Calculated properties

We ran HSE06 hybrid DFT on an O atom (bonded to 1 Si at 1.60 Å and 1 Al at 1.67 Å with an angle of 140°; bonded to the added Al; 3.7 Å into the amorphous SiO2 from the interface) at a Si dangling bond (backed by three O) with Al in place of the Si (charge 0; 3.2 Å into the amorphous SiO2 from the interface) in a stack of SiO2/Si(001) (remark: one small model of the interface) and found that its ground-state IAO charge of O is -0.95 e.

When the etch step (*Ge)Ge(OH)3 + H2O(g) → *GeH + Ge(OH)4(g) (H2O breaking the last Ge-Ge back bond) on H-terminated Ge(111) (one H per surface Ge atom) (cell area 1.25 nm²) is calculated with r²SCAN+rVV10, the ΔZPE‡ (relative to the adsorbed state) is -0.06 eV, the change in zero-point energy from the separated reactants to the transition state is 0.05 eV, the ZPE correction to E_ads (before reaction) is 0.11 eV and the ZPE(separated products) − ZPE(separated reactants) is -0.02 eV.

We ran r²SCAN+rVV10 on the reaction O-H* + MoO2Cl2 → O-MoO2Cl* + HCl (first ligand exchange) on hydroxylated ZrO2(-111) of the monoclinic phase, with 2.3 terminal and 2.3 bridging OH groups and 2.3 H2O per nm² (cell area 1.33 nm²) (remark: other bonds change too) and found that its Mo–O interatomic distance for the new bond in the product structure is 1.80 Å.

We ran B2GP-PLYP-D3(BJ)//ωB97X-D3(BJ) on gaseous Mn(SiH3)(CO)4 (name: tetracarbonyl(silyl)manganese) (remark: not checked against measurements; the double hybrid and the other functionals disagree) and found that its vertical electron affinity EA_v is 3.07 eV.